Calculations on a vacuum-separated ZrO₂ (010) slab containing 6 cation planes and constructed from the non-centrosymmetric orthorhombic structure (space group Pca2_1) (polar along c, peroxide formed by adding 1 O to each face of the 27 Å² cell) with r²SCAN+rVV10 (remark: not checked against measurements) yield an eff. coordination no., cation layer 1 from the surface, avg. of both faces of 6.0, an eff. coordination no., cation layer 2 from the surface, avg. of both faces of 6.1 and an eff. coordination no., cation layer 3 from the surface, avg. of both faces of 6.7.
Calculations on a free-standing (-111) film of 5 cation layers cut from monoclinic (P21/c) HfO2 (with 2 H2O taken up on each face per 44 Å² cell) with r²SCAN+rVV10 (remark: not checked against measurements) yield an eff. coordination no., cation layer 1 from the surface, avg. of both faces of 6.5, an eff. coordination no., cation layer 2 from the surface, avg. of both faces of 6.8 and an eff. coordination no., cation layer 3 from the surface, avg. of both faces of 6.7.
With r²SCAN+rVV10, we obtain for a free-standing (001) film of 5 cation layers cut from tetragonal (P42/nmc) Hf0.5Zr0.5O2 (indexed on a 3.6 × 3.6 × 5.2 Å cell, Hf and Zr in alternate planes, bare) (remark: not checked against measurements) an eff. coordination no., cation layer 1 from the surface, avg. of both faces of 4.7, an eff. coordination no., cation layer 2 from the surface, avg. of both faces of 5.7 and an eff. coordination no., cation layer 3 from the surface, avg. of both faces of 6.0.